{"formula": "Co2FeAl", "sg": "Fm-3m", "xc": "SevenNet-0 (machine-learned potential)", "remark": "without LO-TO splitting", "highest-frequency Γ mode without LO–TO splitting [cm^-1]": 312}
{"formula": "orthorhombic ZnRh2Mo", "sg": "Pmmm", "xc": "HSE", "remark": "without LO-TO splitting", "highest-frequency Γ mode without LO–TO splitting [cm^-1]": 255}
{"formula": "orthorhombic Pt3Ru", "sg": "Pmmm", "xc": "r²SCAN", "remark": "without LO-TO splitting", "highest-frequency Γ mode without LO–TO splitting [cm^-1]": 199}
{"formula": "Mn3ZnC", "sg": "Pm-3m", "case": "+2.4% biaxial strain in the (110) plane, other dimensions held", "xc": "HSE", "remark": "without LO-TO splitting", "highest-frequency Γ mode without LO–TO splitting [cm^-1]": 597}
{"formula": "orthorhombic Be2Cd2S3Se", "sg": "Pmm2", "xc": "GGA-PBEsol", "remark": "without LO-TO splitting", "highest-frequency Γ mode without LO–TO splitting [cm^-1]": 556}
{"formula": "Mg6S5Se", "sg": "P-3m1", "xc": "r²SCAN", "remark": "without LO-TO splitting", "highest-frequency Γ mode without LO–TO splitting [cm^-1]": 395}
{"formula": "BaMgAg2Zn", "sg": "Imm2", "xc": "PET-MAD-S 1.6 (machine-learned potential)", "remark": "without LO-TO splitting", "highest-frequency Γ mode without LO–TO splitting [cm^-1]": 203}
{"formula": "rhombohedral Zn2PdBa", "sg": "R-3m", "case": "ε_biax = +3.6% in the (0001) plane, all other strains zero", "xc": "optB88-vdW", "remark": "without LO-TO splitting", "highest-frequency Γ mode without LO–TO splitting [cm^-1]": 168}
{"formula": "hexagonal rubidium dichloroiodate", "sg": "P6_3/mmc", "case": "at the lattice parameters of KICl2", "xc": "GGA-PBEsol", "remark": "without LO-TO splitting", "highest-frequency Γ mode without LO–TO splitting [cm^-1]": 297}
{"formula": "rhombohedral Sn2RbCsO3", "sg": "R-3m", "case": "pressurized to 1.5 GPa", "xc": "GGA-PBEsol", "remark": "without LO-TO splitting", "highest-frequency Γ mode without LO–TO splitting [cm^-1]": 689}
{"formula": "In5Ga2P5As2", "sg": "R3m", "case": "+1.5% biaxial strain in the (0001) plane, other dimensions held", "xc": "r²SCAN", "remark": "without LO-TO splitting", "highest-frequency Γ mode without LO–TO splitting [cm^-1]": 356}
{"formula": "orthorhombic Ga4NPAs2", "sg": "Amm2", "xc": "PET-MAD-S 1.6 (machine-learned potential)", "remark": "without LO-TO splitting", "highest-frequency Γ mode without LO–TO splitting [cm^-1]": 480}
{"formula": "CsNaHgF6", "sg": "P3m1", "xc": "PET-MAD-S 1.6 (machine-learned potential)", "remark": "without LO-TO splitting", "highest-frequency Γ mode without LO–TO splitting [cm^-1]": 469}
{"formula": "FeMn3B2", "sg": "Fmm2", "case": "-1% biaxial strain in the (001) plane", "xc": "r²SCAN", "remark": "without LO-TO splitting", "highest-frequency Γ mode without LO–TO splitting [cm^-1]": 635}
{"formula": "Hf2Zr3MoN6", "sg": "P-62m", "xc": "SevenNet-l3i5 (machine-learned potential)", "remark": "without LO-TO splitting", "highest-frequency Γ mode without LO–TO splitting [cm^-1]": 678}
{"formula": "orthorhombic Mg2BaSeS2", "sg": "Immm", "case": "+3% axial strain along [001] at fixed cross-section", "xc": "r²SCAN", "remark": "without LO-TO splitting", "highest-frequency Γ mode without LO–TO splitting [cm^-1]": 284}
{"formula": "hexagonal LaFBr2", "sg": "P6_3/mmc", "case": "+1.5% axial strain in the [11-20] direction", "xc": "HSE06+D3", "remark": "without LO-TO splitting", "highest-frequency Γ mode without LO–TO splitting [cm^-1]": 302}
{"formula": "Ba3Sc2ZrO9", "sg": "P-3m1", "case": "+3% biaxial strain in the (11-20) plane", "xc": "MACE-MPA-0 (machine-learned potential)", "remark": "without LO-TO splitting", "highest-frequency Γ mode without LO–TO splitting [cm^-1]": 632}
{"formula": "tetragonal Ni4CaGeP2", "sg": "P4/mmm", "xc": "HSE", "remark": "without LO-TO splitting", "highest-frequency Γ mode without LO–TO splitting [cm^-1]": 386}
{"formula": "Co2Si", "sg": "Fm-3m", "case": "-1% biaxial strain in the (001) plane", "xc": "PET-OMat-S (machine-learned potential)", "remark": "without LO-TO splitting", "highest-frequency Γ mode without LO–TO splitting [cm^-1]": 427}
{"formula": "orthorhombic AlCuMg", "sg": "Cmcm", "xc": "GGA-PBEsol", "remark": "without LO-TO splitting", "highest-frequency Γ mode without LO–TO splitting [cm^-1]": 464}
{"formula": "rhombohedral ordered SnS0.25Se0.75", "sg": "R-3m", "case": "-3.6% axial strain along [1-100] at fixed cross-section", "xc": "r²SCAN", "remark": "without LO-TO splitting", "highest-frequency Γ mode without LO–TO splitting [cm^-1]": 212}
{"formula": "monoclinic SnHfSe2Te2", "sg": "C2/m", "case": "+2% (100) biaxial strain", "xc": "r2SCAN+D3(BJ)", "remark": "without LO-TO splitting", "highest-frequency Γ mode without LO–TO splitting [cm^-1]": 195}
{"formula": "orthorhombic Pb4Mg2S5Se", "sg": "Pmm2", "xc": "MACE-MPA-0 (machine-learned potential)", "remark": "without LO-TO splitting", "highest-frequency Γ mode without LO–TO splitting [cm^-1]": 306}